orthorhombic CsLuCdS3 in Cmcm; DFT (r2SCAN); formation energy from the elements: -1.64 eV atom⁻¹
tetragonal LiBSe2 in I-42d, -1.5% [001] uniaxial strain; DFT (LDA); orientationally averaged effective hole mass (harmonic average): 0.354 m0; median of the optical transition energies: 5.803 eV; strain energy: 0.457 meV per atom; applied uniaxial stress (σ > 0 for tension): -0.459 GPa
tetragonal Ca2ZrTiO6 in P4/mmm; DFT (r2SCAN); lattice parameter a: 4.009 Å; lattice constant c: 7.951 Å; mass per unit volume: 4.097 g/cm^3; mean nearest-neighbour distance: 2.113 Å
orthorhombic TiIr2B4 in Immm, fixed TiCo2B4 cell; DFT (r2SCAN); density of states within about 0.2 eV of the Fermi energy: 0.340 states/eV per atom
monoclinic C6H5N3OSe in P21, at p = 6 GPa; rVV10; electron band mass: 3.41 m0
tetragonal MnNi6Zn in P4/mmm; DFT (LDA); density of states within about 0.2 eV of the Fermi energy: 1.387 states/eV per atom; degree of spin polarisation around EF: 11.89 %; maximum site-projected spin moment: 2.389 μB
CoCuAs in F-43m; PET-OMat-S (machine-learned potential); longitudinal sound velocity vl (polycrystalline): 4.527 km s⁻¹; shear sound speed (polycrystalline): 1.974 km s⁻¹; θD^el: 274.4 K
orthorhombic PbMgF4 in Cmcm; MS-B86bl; electron band mass: 0.75 m0